First-principles data

Crystal; System; Theory; Remark; Result
amorphous SiO2 with 4.1 OH per nm²; "reaction CoCp(CO)2 → Co(C5H5)(CO)* + CO (CoCp(CO)2 = dicarbonyl(cyclopentadienyl)cobalt) at a full inhibitor layer of bis(dimethylamino)dimethylsilane (bound by SiMe2(NMe2)2 + H* → SiC4H12N* + C2H7N; 2.1 per nm²), 1.45 nm² cell"; rev-vdW-DF2//r2SCAN+rVV10; "not checked against measurements; its electronic state is in doubt; one patch of a glass that a learned potential made; the slab has a lower form"; "apparent barrier (transition state vs. separated reactants) 1.81 eV; transition-state energy relative to the adsorbed state 2.41 eV; E_TS(inhibited) − E_TS(uninhibited), each at its best site 0.40 eV"
a-MoO3 surface (4.1 OH nm⁻²) representing the native oxide of molybdenum; "tricarbonyl(trimethylenemethane)ruthenium adsorbed on a full inhibitor layer of butanethiol (bound by BuSH + OH* → C4H9S* + H2O; 4.1 per nm²), cell footprint 1.46 nm², gas pressure set to 10 Pa"; transition-state theory on optB88-vdW//r2SCAN+rVV10; "not checked against measurements; one patch of a glass that a learned potential made; with estimated vibrations"; log10 of the fractional coverage of physisorbed or chemisorbed intact molecules in equilibrium with the gas at 250 °C, not counting reactions -5.0